DFT results

- low-density a-InGaZnO4 (ρ = 5.24 g/cm³), Ga atom (bonded to 4 O; 2.42 Å from the defect) at interstitial H (charge +1; as a hydroxyl; nearest metals Ga at 2.4 Å, Ga at 2.5 Å, Zn at 2.9 Å, Zn at 3.1 Å and Ga at 3.2 Å): LAK on r2SCAN geometries (remark: such values missed their lab check; a learned potential made the glass) ⁷¹Ga quadrupolar coupling constant C_Q 20.1 MHz
- Mo (space group Im-3m), interstitial boron, most stable position, B coordination: 6 Mo: DFT (r2SCAN) closest B-Mo contact 1.99 Å, shortest distance from B to any Mo site of the undistorted host lattice 1.58 Å
- gaseous AsCl2(NCO), name: dichloro(isocyanato)arsine: binary-encounter-Bethe (BEB) theory on Hartree-Fock orbitals with an ωB97M-V threshold (remark: not checked against measurements) total electron ionization cross section at 100 eV 12.5 Å², total electron ionization cross section at 200 eV 10.0 Å², total electron ionization cross section at 500 eV 5.94 Å², total electron ionization cross section at 1000 eV 3.61 Å²
- dissociation of adsorbed Ru(cyclo[C(CHCH3)CHCHCHCHCH]) into Ru* and cyclo[C(CHCH3)CHCHCHCHCH]* on Ru(0001): harmonic transition-state theory on RPBE//rev-vdW-DF2 base-10 logarithm of the forward reaction rate constant in s⁻¹ at 200 °C 7.9, base-10 logarithm of the forward reaction rate constant in s⁻¹ at 300 °C 8.7, base-10 logarithm of the forward reaction rate constant in s⁻¹ at 400 °C 9.2, common logarithm of the rate constant of the back reaction in s⁻¹ per site, at 300 °C and unit coverages 5.7
- wurtzite GaN alloyed with Sc at 41.7% of cation sites, where Sc-containing and Sc-free basal cation planes alternate, monodomain state, Ga28Sc20N48 cell at its equilibrium lattice parameters: r2SCAN+rVV10 (remark: not checked against measurements) piezoelectric stress constant e33 1.46 C m⁻², piezoelectric stress constant e31 -0.41 C m⁻², piezoelectric stress constant e15 -0.31 C m⁻², effective piezoelectric stress coefficient e31,f of a clamped film -1.18 C m⁻²
- lone zirconium (Zr) atom on free-standing monolayer hexagonal BN with a single B vacancy whose 3 surrounding atoms are O-substituted: rev-vdW-DF2 on r2SCAN+rVV10 geometries (remark: the same calculation in r2SCAN+rVV10 missed its lab check; the highest hop lies on one face, not in the crossing) transition-state energy for penetration relative to the free atom -0.48 eV, energy relative to an adatom on the pristine sheet at the transition state for passing through 0.61 eV
- InP (F-43m) with Sn on 1.56% of the In sites (3.1×10²⁰ cm⁻³), periodic array of neutral dopants, at the undoped r2SCAN+rVV10 lattice, no spin-orbit coupling: DFT (r2SCAN) (remark: the same calculation in HSE06 missed its lab check) Moss–Burstein shift from rigid-band filling of the pure host to the same electron concentration 0.893 eV, electron effective mass from the plasma frequency (undoped host, rigid bands, same n) 0.258 m0, unscreened plasma energy of the undoped host in the rigid-band approximation at the same electron concentration 1.28 eV
- 4H-SiC (space group P63mc), Li on Si's site, on the 2a site with 4 C neighbours at a mean 1.88 Å: r2SCAN with HSE06 band edges ZPL (h⁺ capture at q = -2) 1.74 eV, relaxation energy E_rel (hole capture, initial charge -2) 0.22 eV, average vibrational quantum for hole capture by a center of charge -2 79 meV, Huang–Rhys factor S (lower bound, hole capture, q = -2) 2.7, classical hole capture barrier from the configuration coordinate diagram (initial charge -2) 2.67 eV, spectral width of the emission at T = 300 K (h⁺ capture, initial q = -2) 0.32 eV
- monoclinic HfO2 (space group P21/c), nitrogen–tin defect pair (N_i–Sn_Hf), charge +2, C1 symmetry, local vibrational mode: the highest of 2: PBEsol at r2SCAN's lattice (remark: its lab check passed, but had no case like this) harmonic vibrational frequency 1097 cm^-1
- non-crystalline In–Ga–Zn oxide with [In]:[Ga]:[Zn] = 1:1:4, Zn atom (bonded to 4 O at 1.91 to 2.13 Å), defect-free, melt-quenched sample 4: r2SCAN with semicore states (remark: such values missed their lab check; a learned potential made the glass) zinc-67 quadrupolar coupling C_Q 23.7 MHz
- Si (space group Fd-3m), Bi dopant on the Si lattice site at the Shockley partial with 30° between its line and Burgers vector, Burgers vector 1/6⟨112⟩, line along ⟨110⟩, glide plane (111), core structure: glide set, with its core atoms paired along the line, one defect per 15.4 Å of line: DFT (r2SCAN) (remark: not checked against measurements) charge transition level ε(+1/0) at the dislocation core, relative to the bulk VBM 0.60 eV
- the gas-phase dissociative electron attachment e⁻ + AlPhCl → AlCl + Ph⁻: PBE0-D3(BJ)//ωB97X-D3(BJ) (remark: not checked against measurements) thermochemical threshold at 0 K 1.06 eV
- Al interstitial in a-HfSiO4, EF = (E_VBM + E_CBM)/2: DD-PBE0 on r2SCAN geometries (remark: not checked against measurements; a learned potential made the glass) q of the most stable charge state 3 e
- H3PO4-aided reaction of Si(NHSiH3)2(NH2)-NH2 (SiN cluster model) with liquid water to break the Si-N bond, 3 additional explicit water molecules, 1 M etchant, associative mechanism: ωB97M-V/SMD//B3LYP-D4 (remark: this method missed its lab check; ωB97M-V's Si-N barriers are far below those from measured etch rates) free energy of activation ΔG_act (25 °C, max. rise from reactants or any prior minimum, even off-path) 72.2 kJ mol⁻¹, per-bond log10 TST rate (rate in s⁻¹) for 1 M etchant at T = 25 °C 0.1
- gaseous SeH(vinyl), name: hydrido(vinyl)selenium: ωB97M-V//ωB97X-D3(BJ) Se 4p AO contribution to the ionized MO (vertical ionization) 70 %, C 2p AO contribution to the ionized MO (vertical ionization) 29 %, rms radius of the hole orbital for vertical ionization 1.8 Å
- lanthanum-doped wurtzite Zn0.67Mg0.33O (8.33% of the cation sites) with 4.17% compensating cation vacancies, unstressed single-domain crystal, disorder represented by a single Zn26Mg16La4O48 quasirandom cell: DFT (r2SCAN) (remark: not checked against measurements) C11 161 GPa, C12 92 GPa, C13 83 GPa, C33 152 GPa, C44 35 GPa